Calculated properties

crystal; system; method; remark; result
dehydrated amorphous SiO2 surface exposing strained silicon atoms and bearing 1.4 free OH groups per square nanometer; C atom (bonded to 3 H and C) of intact adsorbed EtCOOH, 0.69 nm⁻² coverage; HSE06 ΔSCF on r2SCAN+rVV10 geometries; "its lab check passed, but had no case like this; one small patch, and a learned potential made the glass; the surface is metastable, as it has a lower form; at best metastable, as a reacted form is lower"; binding energy Eb of the carbon 1s level with respect to the vacuum level of the surface without adsorbates (calibrated to one measured line) 291.43 eV
Ru(0001) slab with an ordered (2×2) overlayer of O adatoms in threefold hcp positions (¼ monolayer); "C atom (in C10H9Ru; bonded to H, 2 C and Ru; one of 8 alike) of the adsorbed product of the step RuCp2 → C10H9Ru* + H* (RuCp2 dissociates at a C-H bond of a ring), 0.99 nm⁻² coverage"; PBEsol ΔSCF on r2SCAN+rVV10 geometries; "its lab check passed, but had no case like this; the product may have lower forms; the hole is probably overscreened in this small cell; a charge-transfer final state, so the main line may lie higher"; C 1s binding energy (referenced to the Fermi level, calibrated to one measured line) 284.83 eV